Computed values

At the HLE16 level, trigonal Na2PbMnP2O8 (P-3m1, No. 164) shows an average electron effective mass of 1.88 m_e.
According to r2SCAN, triclinic SrAg2SnS3Se (P1, No. 1) has a median ħω of optical transitions of 5.307 eV.